orthorhombic ordered Sn0.3Ge0.3Si0.4 (Imm2, #44) by PET-OMat-S (machine-learned potential) => ΔE_mix vs. Imm2 Ge3Si2 and Imm2 Sn3Si2 22.94 meV per atom